Simulation summary

[r²SCAN] Ti3Al5 [Pmmm, #47]: DOS within ~0.2 eV of EF = 0.532 states/eV per atom
[PW91] NbMoRu6 [P4/mmm, #123]: DOS within ~0.2 eV of EF = 1.080 states/eV per atom
[WC] Cu6GaSn [Pmm2, #25], under biaxial strain of -0.8% in the (001) plane (remark: doubtful: the k-mesh, or the interpolation on it, may be too coarse): DOS within ~0.2 eV of EF = 0.276 states/eV per atom
[r²SCAN] WVS3Se [P3m1, #156], +3% uniaxial strain parallel to [11-20]: DOS within ~0.2 eV of EF = 0.098 states/eV per atom, DOS spin polarization near EF = -53.41 %, maximum site-projected spin moment = 1.007 Bohr magnetons
[GFN1-xTB (tight binding)] SiGe [P3m1, #156], -1% uniaxial strain parallel to [1-100]: cell volume per atom = 23.1 Å³/atom
[GGA-PBEsol] CoBrCl, isolated sheet, biaxial in-plane strain ε = +0.5%: avg. NN distance rNN = 2.437 Å, separation of the outermost nuclei along the surface normal = 2.972 Å, minimum distance from Cl to its nearest neighbors = 2.386 Å, longest center-to-vertex distance in the Cl coordination polyhedron = 2.405 Å
[r²SCAN+rVV10] W2Se3S [Cm, #8]: calculated direct band gap = 1.570 eV
[GGA-PBE] CoAgAl [I4mm, #107], +0.8% uniaxial strain parallel to [001]: average transverse strain = -0.295 %